{"formula": "gaseous Ru(CO)2(PH3)", "case": "name: dicarbonyl(phosphine)ruthenium", "xc": "G0W0@ωB97X-D3(BJ)//ωB97X-D3(BJ)", "remark": "not checked against measurements", "BE of occupied level 13 (levels counted from the highest, degeneracies grouped) [eV]": 17.9, "BE of occupied level 14 (levels counted from the highest, degeneracies grouped) [eV]": 18.4, "BE of occupied level 15 (levels counted from the highest, degeneracies grouped) [eV]": 21.9, "BE of occupied level 16 (levels counted from the highest, degeneracies grouped) [eV]": 33.4, "BE of occupied level 17 (levels counted from the highest, degeneracies grouped) [eV]": 34.1}
{"formula": "gaseous WCl5(PMe3)", "case": "name: pentachloro(trimethylphosphine)tungsten", "xc": "G0W0@ωB97X-D3(BJ)//ωB97X-D3(BJ)", "remark": "not checked against measurements", "BE of occupied level 13 (levels counted from the highest, degeneracies grouped) [eV]": 13.4, "BE of occupied level 14 (levels counted from the highest, degeneracies grouped) [eV]": 13.6, "BE of occupied level 15 (levels counted from the highest, degeneracies grouped) [eV]": 13.9, "BE of occupied level 16 (levels counted from the highest, degeneracies grouped) [eV]": 14.6, "BE of occupied level 17 (levels counted from the highest, degeneracies grouped) [eV]": 14.7, "BE of occupied level 18 (levels counted from the highest, degeneracies grouped) [eV]": 15.1}